{"formula": "InRuMg₂", "sg": "Imm2", "xc": "r²SCAN", "imaginary part of the interband dielectric function at 3 eV": 22, "imaginary part of the interband dielectric function at 5 eV": 9.1}
{"formula": "Hf5Ga3B", "sg": "P63/mcm", "xc": "r²SCAN", "⟨q_Bader⟩(Hf) [e]": 1.30, "⟨q_Bader⟩(Ga) [e]": -1.55, "⟨q_Bader⟩(B) [e]": -1.85}
{"formula": "GaAg₂Mg", "sg": "P4/mmm", "xc": "r²SCAN", "Ag 4d orbital occupancy per atom": 9.8, "normalized first moment of the occupied Ag 4d projected density of states about E_F [eV]": -5.45, "Ga 4s orbital occupancy per atom": 1.5, "normalized first moment of the occupied Ga 4s projected density of states about E_F [eV]": -6.03, "Ga 4p orbital occupancy per atom": 2.6, "normalized first moment of the occupied Ga 4p projected density of states about E_F [eV]": -3.38}
{"formula": "PaSc₃Rb₃S₈", "sg": "R-3m", "xc": "r2SCAN+rVV10", "m_e* [m₀]": 0.89}
{"formula": "EuCl2·2H2O", "sg": "C2/c", "xc": "HSE", "theoretical smallest valence-to-conduction band separation at the same k-point [eV]": 3.49}
{"formula": "AlAg₅Pd₂", "sg": "Pbam", "xc": "r²SCAN", "⟨ε_2^inter⟩ (800–2500 nm)": 48}
{"formula": "Cu₂Pd₈S", "sg": "Immm", "xc": "r²SCAN", "magnitude of e²qQ/h at the S site [MHz]": 5.21, "highest pure quadrupole resonance frequency of sulfur [MHz]": 2.69}
{"formula": "RbNaSe", "sg": "P4/nmm", "xc": "r2SCAN+rVV10", "hydrostatic pressure coefficient of the energy gap [meV/GPa]": 147, "theoretical volumetric deformation potential of the energy gap [eV]": -3.35, "theoretical change in the smallest direct energy gap per unit volumetric strain [eV]": -3.65, "bulk modulus under hydrostatic loading [GPa]": 22.8}